* Ru in P63/mmc, off-center O on Ru's site: r2SCAN meta-GGA (remark: not checked against measurements) site energy of O relative to its most favourable site, E_f − E_f,min 0.71 eV
* aminated monoclinic HfO2(001), with 3.8 bridging NH2 and 3.8 bridging OH per nm², reaction NH2* + BuSH → SBu* + NH3 (BuSH = butanethiol), 1.06 nm² cell, gas at 10 Pa: transition-state theory on HSE06-D3(BJ)//r²SCAN+rVV10 (remark: r2SCAN+rVV10 missed its lab check on sticking probabilities; the slab has a lower form) log10 of the net turnover frequency in s⁻¹ at 150 °C, neglecting competing reactions 3.9, log10 of the net turnover frequency in s⁻¹ at 250 °C, neglecting competing reactions 3.0, log10 of the net turnover frequency in s⁻¹ at 350 °C, neglecting competing reactions 2.4, log10 of the net turnover frequency in s⁻¹ at 450 °C, neglecting competing reactions 1.9
* SiHI3 adsorbate on the silicon-terminated (111) face of TiSi2 in the C54 structure: rev-vdW-DF2 (remark: some starts fell apart, so it may be short-lived) change in zero-point energy upon adsorption 0.01 eV, q_ads (Bader) -0.02 e, ΔΦ upon adsorption (1 adsorbate per 1.36 nm²) -0.42 eV, largest harmonic frequency of the adsorbed species 2155 cm^-1
* amorphous multicomponent oxide with In, Ga and Zn cations in a mole ratio of 1:2:1, O atom (neighbours Zn at 1.92 Å (which has 4 O), Ga at 1.95 Å (5 O), In at 2.19 Å (5 O), In at 2.22 Å (6 O)), undefected host, quenched structure no. 3, broadening width 1 eV, energies corrected to reproduce the experimental peak in ZnO: r²SCAN with half a core hole (remark: such values missed their lab check; a learned potential made the glass) photon energy at which the O K-edge absorption cross section first reaches 0.25 Mb 531.76 eV, O K-edge XAS intensity-weighted average energy (IWAE, 528–548 eV) 539.32 eV, energy position of peak 1 of 3 in the O K-edge X-ray absorption near-edge structure 534.0 eV, O K-edge photoabsorption peak location (no. 2 of 3) 537.3 eV, position of the 3rd of 3 oxygen K-edge X-ray absorption peaks 541.4 eV
* amorphous multicomponent oxide with In, Ga and Zn cations in a mole ratio of 10:1:1, In atom (bonded to 6 O at 2.12 to 2.32 Å), defect-free, melt-quenched sample 4: r2SCAN meta-GGA (remark: such values missed their lab check, which had only other elements; a learned potential made the glass) ¹¹⁵In NQCC (C_Q) -94 MHz, EFG asymmetry parameter η 0.60
* Al1 Ir1 in No. 221, isolated [110] nanowire with a diameter of 0.57 nm, made, 8 atoms/cell, cell formula Al4Ir4, 300 K, I ∥ wire axis: PBEsol + non-self-consistent spin-orbit coupling on rescaled r²SCAN geometries (remark: not checked against measurements) ballistic conductance at -0.2 eV relative to the Fermi level 2.96 G₀, ballistic conductance at -0.1 eV relative to the Fermi level 2.27 G₀, ballistic conductance at +0.1 eV relative to the Fermi level 1.34 G₀, ballistic conductance at +0.2 eV relative to the Fermi level 2.56 G₀
* O2 Ru1 in No. 136, migration of the H interstitial, over-barrier hopping only, along [001], where transport is fastest, 1 bar H2 atmosphere, treated as an ideal dilute solution without compound formation: r²SCAN+rVV10 + harmonic transition-state theory on rescaled r²SCAN geometries and vibrations (remark: not checked against measurements; run without spin, though r2SCAN would give the crystal moments) log10 permeability in atoms/(m·s) at 400 °C 14.8, log10 permeability in atoms/(m·s) at 800 °C 16.6
* gaseous Fe(dmbd)⁺, cation of: (2,3-dimethylbutadiene)iron: ωB97M-V//ωB97X-D3(BJ) spin degeneracy of the electronic ground state 4
* In1 Sr1 in No. 43, relaxed using the r2SCAN functional, c the shortest axis and b the longest: r²SCAN + SOC + Boltzmann transport with a constant mean free path (remark: not checked against measurements; its Fermi surface is small, so slight doping could change this greatly) orbital MR (B ⊥ I, Bλ = 100 T nm, three-axis average) 3.8 %, orbital MR (B ⊥ I, Bλ = 1000 T nm, three-axis average) 140 %, longitudinal orbital MR (three-axis average, field × mean free path = 100 T nm) 1.3 %, longitudinal orbital MR (three-axis average, field × mean free path = 1000 T nm) 21 %
* InGaZnO4 with an amorphous structure, Ga atom (bonded to 5 O; 3.41 Å from the defect) at interstitial H (charge -1; as H on metal; nearest metals Zn at 1.6 Å, Zn at 1.8 Å, In at 2.7 Å, In at 2.7 Å and Zn at 3.2 Å): LAK on r²SCAN geometries (remark: such values missed their lab check; a learned potential made the glass; usually not the lowest form at this charge; includes a lasting rearrangement of the glass; the sign means little, as η is near 1) ⁷¹Ga C_Q 8.3 MHz
* the aqueous cleavage of the Ge-F bond of [GeF4-F]⁻ by acid hydrolysis with H3O⁺, 3 further explicit waters, etchant at 1 mol/L, associative path: LC-ωPBE-D3(BJ)/SMD//B3LYP-D4 (remark: this method missed its lab check; a structure keeps a stray imaginary mode) activation free energy from the separated reactants to the first transition state (Ge–O bond formation) at 25 °C 39.0 kJ mol⁻¹
* reaction ring-C6* → chain-C6* on Si-terminated tetragonal MoSi2(112), chain-C6: a chain of bare carbon atoms, ring-C6: a ring of bare carbon atoms: harmonic transition-state theory on rev-vdW-DF2 (remark: this method missed its lab check on barriers; the surface itself rearranges) 300 °C reverse rate constant, log10(k/s⁻¹) -13.3
* fcc Cu Σ3(112)[1-10] symmetric tilt GB with Ta solute, 1.6 solute atoms/nm²: DFT (PBEsol) (remark: the same calculation in r2SCAN missed its lab check) impurity segregation energy at its preferred segregation site, relative to its preferred site in bulk copper (negative if bound) -0.31 eV
* Pt in Fm-3m, (775) surface, unreconstructed, vicinal to (111): RPBE on rescaled PBEsol geometries (remark: not checked against measurements) workfunction 5.40 eV [expt.: Pt (Fm-3m): work function 5.7 eV (approximate mid-value of reported values)]
* an isolated pair of neutral C and Re atoms, lowest electronic state found, relative to the separate atoms: scalar-relativistic Hartree-Fock (remark: not checked against measurements) energy relative to the separated atoms at R = 0.2 Å 7127.4 eV, energy relative to the separated atoms at R = 0.25 Å 4350.1 eV, energy relative to the separated atoms at R = 0.3 Å 2840.4 eV, energy relative to the separated atoms at R = 0.35 Å 1918.4 eV, energy relative to the separated atoms at R = 0.4 Å 1327.6 eV, energy relative to the separated atoms at R = 0.45 Å 943.3 eV
* gaseous Mo(CO)2(PH3), name: dicarbonyl(phosphine)molybdenum: r²SCAN-D4//ωB97X-D3(BJ) (remark: not checked against measurements) vertical IE 7.38 eV, vertical EA 0.98 eV, AEA 1.06 eV, vertical electron detachment energy of the anion 1.06 eV
* orthorhombic (Pca2_1) Hf0.5Zr0.5O2(111) ferroelectric capacitor with Ru(0001) electrodes at zero bias, 6 cation planes thick, ordered alloy, hcp Ru strained to fit the film, abrupt single-domain model, polarization counted from cubic fluorite, with 1/4 O removed for each outermost cation at its top interface, polarized away from the top interface, at the interface that the polarization points toward: r²SCAN+rVV10 (remark: not checked against measurements) height of the first electrode layer above the film's outermost cations 2.79 Å, out-of-plane buckling of the electrode's atomic layer adjacent to the film 0.15 Å, net Bader charge on the half of the electrode adjacent to the interface -0.80 e/nm², average Bader charge of the film's outermost O atoms -1.27 e, maximum vertical offset Δz of the film's O from its outermost cations (positive toward the electrode) 0.79 Å
* neutral Si atom interacting with a neutral In atom in vacuum, lowest state found, E_int/Vnn, with Vnn the nuclear repulsion energy: scalar-relativistic r²SCAN (remark: not checked against measurements) screening function Φ(R = 2 Å) -2.51e-05, screening function Φ(R = 2.2 Å) -0.000374
* zircon-type HfSiO4, Si vacancy, energetically preferred configuration in each charge state: HSE06 hybrid DFT (remark: a doubtful state; not checked against measurements) (-1/-4) transition level above the valence band 3.09 eV
* P63mc ZnO containing 2.6×10²¹ cm⁻³ of Nb_Zn substitutional defects (6.25% of Zn sites), periodic neutral impurities, r2SCAN lattice of the undoped host, spin-orbit coupling neglected: r2SCAN meta-GGA (remark: the same calculation in HSE06 missed its lab check) computed energy gap change of the dopant-free host with an equal number of excess electrons in a homogeneous neutralizing background -0.057 eV, increase in the absorption threshold energy on adding the same number of electrons to the undoped host in jellium 1.958 eV, optical effective mass m*_opt of the dopant-free host with as many extra electrons and a uniform neutralizing background 0.583 mₑ, Drude plasma frequency of the pristine host with the same electron concentration and a uniform compensating background 2.50 eV
* single adsorbed nickel atom on the uncovered (100) facet of c-TaN in its distorted geometry, adsorption only, no surface reaction: r²SCAN+rVV10 (remark: this method missed its lab check; the slab's magnetism may be an artefact; a soft, vacancy-free slab, unlike the real crystal) single-atom adsorption strength relative to the gas-phase atom (higher = more strongly bound) 3.17 eV
* RuAl(110) (clean surface), In atom (in CH3In; bonded to C, and to 2 Ru and 2 Al of the surface) of reacted InMe3 (split into CH3In (on Al and Ru) and 2 × CH3 (on Al and Ru)), areal coverage of 1.00 per square nanometer: RPBE ΔSCF on r²SCAN+rVV10 geometries (remark: its lab check passed, but had no case like this; its calibration, in a metal, may not carry over; other products may be lower) EB(In 3d5/2) (EF = 0, calibrated to one experimental line) 443.80 eV
* surface reaction H2O* + Br* ⟶ HBr* + OH* on the W(110) slab: harmonic transition-state theory on RPBE//rev-vdW-DF2 lg(kf/s⁻¹) at 200 °C, site-normalised, unit coverages 0.1, lg(kf/s⁻¹) at 300 °C, site-normalised, unit coverages 2.3, lg(kf/s⁻¹) at 400 °C, site-normalised, unit coverages 3.8, log10 of the reverse reaction rate per site in s⁻¹ at unit coverages and 300 °C 12.3
* the gas-phase dissociation Si(NH2)(OMe)2 → Si(OMe)2 + NH2: B2GP-PLYP-D3(BJ)//ωB97X-D3(BJ) (remark: not checked against measurements) bond strength (BDE, 0 K) 2.44 eV